{"compound": "amorphous SiO2 of low density", "system": "reaction Si-O + H2O → Si-OH + H-O of one molecule with one Si-O bond, at the bond with the lowest transition state found", "method": "r2SCAN+rVV10", "remark": "barely checked against measurements; the glass is a bond-switching model; probably about 0.2 eV too low, to judge by coupled cluster on molecules", "E_act with respect to the molecule's most favorable state next to the bond [eV]": 0.95}
{"compound": "bare TiN(100)", "system": "reaction SiMe2(nBu)(NMe2) → SiMe2(nBu)* + NMe2* (SiMe2(nBu)(NMe2) = butyl(dimethylamino)dimethylsilane), 1.16 nm² cell", "method": "optB88-vdW//r2SCAN+rVV10", "remark": "r2SCAN+rVV10 missed its lab check on barriers; crowded by its periodic images", "activation energy Ea referenced to the adsorbed state [eV]": 1.37, "TS energy relative to separated reactants [eV]": -0.14}